Calculated properties

crystal & space group & system & method & cell volume per atom [Å³/atom] \\
\hline
Ag2Li2TiS4 & I-42m & -1% uniaxial strain along [001] & PET-OMat-S (machine-learned potential) & 21.3 \\